Q: What does r2SCAN on HSE06 geometries give for Co in an interstitial position (Co_i) in alpha-aluminum(III) oxide in R-3c (net charge +1, spin quantum number 1, approx. S6 local symmetry)?
A: The integrated spin density summed over all Al sites is -0.02 electrons, the integrated spin density summed over all Co sites is 1.81 electrons and the integrated spin density summed over all O sites is 0.21 electrons.

Q: What does HSE06 give for a Si–Al defect pair (Si_Hf–Al_Zr) in hafnium zirconate (HfZrO4) in Pc (spin-1/2 center of approximate C1 symmetry in the 0 charge state, polar o-phase, Hf and Zr ordered on alternate (001) planes) (remark: a lower, rearranged state exists)?
A: The integrated spin density summed over all Al sites is 0.00 electrons, the integrated spin density summed over all Hf sites is 0.00 electrons, the integrated spin density summed over all O sites is 1.02 electrons, the integrated spin density summed over all Si sites is -0.01 electrons and the integrated spin density summed over all Zr sites is -0.01 electrons.

Task: estimate the HSE06 result for a substitutional Mo impurity at the Al site (Mo_Al) in wurtzite aluminium nitride in P6_3mc (spin-1/2 center with charge +2, near-Cs symmetry).
Answer: integrated spin density summed over all Al sites 0.07 electrons, integrated spin density summed over all Mo sites 0.76 electrons and integrated spin density summed over all N sites 0.17 electrons

Q: What does r2SCAN on HSE06 geometries give for a Ta–Al defect pair (Ta_Hf–Al_Hf) in ferroelectric orthorhombic hafnium(IV) oxide (spin-1/2 center with charge +1 and roughly C1 symmetry) (remark: the electron may be partly the host's own)?
A: The integrated spin density summed over all Al sites is -0.01 electrons, the integrated spin density summed over all Hf sites is -0.02 electrons, the integrated spin density summed over all O sites is 1.03 electrons and the integrated spin density summed over all Ta sites is 0.00 electrons.

Task: estimate the HSE06 result for Al on La's site next to Y on La's site in hexagonal La2O3 in P-3m1 (charge -1, spin 1/2, about Cs symmetry).
Answer: integrated spin density summed over all Al sites 0.00 electrons, integrated spin density summed over all La sites 0.43 electrons, integrated spin density summed over all O sites 0.46 electrons and integrated spin density summed over all Y sites 0.11 electrons

Q: What does DD-PBE0 on HSE06 geometries give for a P–Al defect pair (P_Si–Al_Si) in zircon (ZrSiO4) (spin-1/2 center with charge +1, near-Cs symmetry)?
A: The integrated spin density summed over all Al sites is -0.01 electrons, the integrated spin density summed over all O sites is 1.03 electrons, the integrated spin density summed over all P sites is 0.00 electrons, the integrated spin density summed over all Si sites is 0.00 electrons and the integrated spin density summed over all Zr sites is -0.02 electrons.

Task: estimate the DD-PBE0 on HSE06 geometries result for a Sc–Al defect pair (Sc_Si–Al_Si) in 4H-carborundum in P6_3mc (4H, charge state -1, S = 1/2, hexagonal and quasi-cubic Si sites, approximately Cs symmetry).
Answer: integrated spin density summed over all Al sites 0.01 electrons, integrated spin density summed over all C sites 0.85 electrons, integrated spin density summed over all Sc sites 0.10 electrons and integrated spin density summed over all Si sites 0.04 electrons